First-principles data

crystal & system & theory & remark & EB(Cl 2p3/2) − EB(Cl 2p3/2, Cl bonded to W in WCl6 gas) [eV] \\
\hline
hydroxylated monoclinic HfO2(-111), with 2.3 terminal OH and 2.3 bridging OH per nm² & Cl atom (bonded to W; accepting an H bond from O; one of 2 alike) of intact adsorbed WCl6, coverage 0.76 per nm² & PBEsol ΔSCF on r²SCAN+rVV10 geometries & not checked against measurements; at best metastable, as a reacted form is lower; a bond of the surface opens; less sure, as electrons probably drifted into a level that the hole pulls down & -1.55 \\